DFT results

compound & case & theory & remark & result \\
\hline
hydrogen-terminated silicon (110) with one Si-H bond per top-layer atom & etch step (*Si)(*SiH)2SiF + HF(g) → (*SiH)2SiF2 + *SiH (HF breaking the Si-Si back bond), A$_{cell}$ = 1.25 nm² & HSE06-D3(BJ)//r2SCAN+rVV10 & its k-points omit Γ, so the gap may be too wide & calculated gap of the thin slab with its surface states (before the step) 2.51 eV; highest occupied level of the slab (before the step, relative to vacuum) -5.70 eV; lowest unoccupied level of the slab (before the step, relative to vacuum) -3.18 eV; calculated gap of the thin slab with its surface states (at the transition state) 2.43 eV; calculated gap of the thin slab with its surface states (with the products adsorbed) 2.55 eV \\
α-cristobalite SiO2(101) with 4.9 single silanols per nm² & etch step (*O)3Si(CH3) + H2O(g) → (*O)3Si(OH) + CH4(g) (H2O replacing CH3), 1.63 nm² cell & HSE06-D3(BJ)//r2SCAN+rVV10 & - & calculated gap of the thin slab with its surface states (before the step) 7.57 eV; highest occupied level of the slab (before the step, relative to vacuum) -8.83 eV; lowest unoccupied level of the slab (before the step, relative to vacuum) -1.27 eV; calculated gap of the thin slab with its surface states (at the transition state) 6.63 eV; calculated gap of the thin slab with its surface states (after the step, with any gaseous product gone) 7.76 eV; highest occupied level of the slab (after the step, with any gaseous product gone, relative to vacuum) -9.20 eV \\
Ge(100)-2×1 with the dangling bond of every dimer atom saturated by one H & etch step (*Ge)2(*GeH)GeF + HF(g) + H2O(g) → (*Ge)(*GeH)GeF2 + *GeH + H2O(g) (HF breaking the Ge-Ge back bond, with H2O as the proton's relay), A$_{cell}$ = 1.28 nm² & HSE06-D3(BJ)//r2SCAN+rVV10 & its k-points omit Γ, so the gap may be too wide & calculated gap of the thin slab with its surface states (before the step) 1.75 eV; highest occupied level of the slab (before the step, relative to vacuum) -5.42 eV; lowest unoccupied level of the slab (before the step, relative to vacuum) -3.67 eV; calculated gap of the thin slab with its surface states (at the transition state) 1.71 eV; calculated gap of the thin slab with its surface states (after the step, with any gaseous product gone) 1.78 eV; highest occupied level of the slab (after the step, with any gaseous product gone, relative to vacuum) -5.67 eV \\
clean (10$\bar{1}$0) face of beta-Si$_{3}$N$_{4}$ & etch step CHF3(g) → CHF2 (on 1 N) + F (on 1 Si), with the surface's N-Si parted (CHF3 breaking its C-F bond), A$_{cell}$ = 1.32 nm² & HSE06-D3(BJ)//r2SCAN+rVV10 & - & calculated gap of the thin slab with its surface states (before the step) 2.73 eV; highest occupied level of the slab (before the step, relative to vacuum) -5.69 eV; lowest unoccupied level of the slab (before the step, relative to vacuum) -2.96 eV; calculated gap of the thin slab with its surface states (with the products adsorbed) 2.97 eV \\